reaction Ru(dmbd)(CO)3* → Ru(CO)3* + dmbd* on Ru(0001) precovered with 1.3 dmbd per nm², 1.59 nm² cell, dmbd: 2,3-dimethylbutadiene
functional: harmonic transition-state theory on RPBE//rev-vdW-DF2
remark: a lower path may have been missed; only an estimate, as no saddle converged; may be too fast, as any rise to the separated fragments isn't counted
log₁₀ of the reaction probability per gas-surface collision at 300 °C, without blocking by the layer: -5.6

dissociation of adsorbed NH₃ into adsorbed NH₂ and H on Br-precovered Mo(110) (3.6 Br atoms per nm²), slab area 1.12 × 10⁻¹⁴ cm² per cell
functional: harmonic transition-state theory on optB88-vdW//rev-vdW-DF2
remark: the same calculation in rev-vdW-DF2 missed its lab check on clean surfaces' barriers; any barrier to entering the layer is left out
log₁₀ of the reaction probability per gas-surface collision at 300 °C, without blocking by the layer: -0.1

reaction Ir(EtCp)(chd)* → Ir(cyclo[C(CHCH3)CHCHCHCH])(chd)* + H* on Ir(111) precovered with 7.4 O per nm², 1.61 nm² cell, chd: 1,3-cyclohexadiene
functional: harmonic transition-state theory on r2SCAN+rVV10//rev-vdW-DF2
remark: the same calculation in rev-vdW-DF2 missed its lab check on clean surfaces' barriers; the barrier may be too high, as the path starts above the reactants' lowest state; any barrier to entering the layer is left out; may be too fast, as any rise to the separated fragments isn't counted
log₁₀ of the reaction probability per gas-surface collision at 300 °C, without blocking by the layer: -0.3

reaction HCOOH* → CHOH* + O* on Rh(211) precovered with 1.7 hfac per nm², 1.78 nm² cell, hfac: hexafluoroacetylacetonate
functional: harmonic transition-state theory on RPBE//rev-vdW-DF2
remark: the search may have missed a lower arrangement of the layer; any barrier to entering the layer is left out
log₁₀ of the reaction probability per gas-surface collision at 300 °C, without blocking by the layer: -13.4

Al–Me-amd bond scission in Al(Me-amd)I2* to AlI₂* + Me-amd* on the Al/Co-terminated CoAl(110) slab, Me-amd: N,N'-dimethylacetamidinate
functional: harmonic transition-state theory on r2SCAN+rVV10//rev-vdW-DF2
remark: the same calculation in rev-vdW-DF2 missed its lab check on barriers; the energy of spin polarization is rev-vdW-DF2's; close to its periodic image, so may depend on the cell's size; only an estimate, as no saddle converged; the slab's lower magnetic state isn't used; further bonds break past the saddle
log10 of the reactive sticking coefficient at 300 °C: 0.0

reaction Cu(hfac)2* → Cu(hfac)* + hfac* on Al-terminated θ-CuAl2(001) precovered with 15.9 Al per nm², 1.83 nm² cell, hfac: hexafluoroacetylacetonate
functional: harmonic transition-state theory on rev-vdW-DF2
remark: this method missed its lab check on clean surfaces' barriers; may be too fast, as any rise to the separated fragments isn't counted
log10 of the reactive sticking coefficient at 300 °C: 0.0

the reaction Ni(CO)4* → Ni(CO)3* + CO* on Al/Ni-terminated NiAl(110) precovered with 3.2 CH3 per nm², 0.94 nm² cell
functional: harmonic transition-state theory on rev-vdW-DF2
remark: this method missed its lab check on clean surfaces' barriers; may be too fast, as any rise to the separated fragments isn't counted
log₁₀ of the reaction probability per gas-surface collision at 300 °C, without blocking by the layer: 0.0

decomposition of adsorbed AlH₂(CH₃) to adsorbed AlH₂ and adsorbed CH₃ on Al/Ir-terminated IrAl(110)
functional: harmonic transition-state theory on RPBE//rev-vdW-DF2
remark: the barrier may be far too high, as the path may not begin at the reactant's lowest pose
log10 of the reactive sticking coefficient at 300 °C: 0.0

reaction Si3H8* → SiH3SiH2* + SiH3* on Si-terminated tetragonal MoSi2(112) precovered with 12.1 O per nm², slab area 1.24 × 10⁻¹⁴ cm² per cell
functional: harmonic transition-state theory on optB88-vdW//rev-vdW-DF2
remark: the same calculation in rev-vdW-DF2 missed its lab check on clean surfaces' barriers; the layer has a lower arrangement that the search missed; the surface itself rearranges; may include a further rebuilding of the surface; a lower path, on which other bonds change too, may exist; only an estimate, as no saddle converged
log₁₀ of the reaction probability per gas-surface collision at 300 °C, without blocking by the layer: -8.3

dissociation of SiI₃OC(CH₃)(CHC(CH₃)(O))* into acac* and SiI₃* on Si-terminated PtSi(011) (b < a < c setting), acac: acetylacetonate
functional: harmonic transition-state theory on r2SCAN+rVV10//rev-vdW-DF2
remark: the same calculation in rev-vdW-DF2 missed its lab check on barriers; only an estimate, as no saddle converged
log10 of the reactive sticking coefficient at 300 °C: 0.0